First-principles data

Task: estimate the r²SCAN result for MgV2O6 (C2/m) (ε_[100] = -1.2%, uniaxial) (remark: doubtful: a label or description may not fit the structure that was computed).
Answer: strain energy E_s 0.096 meV per atom and uniaxial stress (+ tensile, − compressive) -0.264 GPa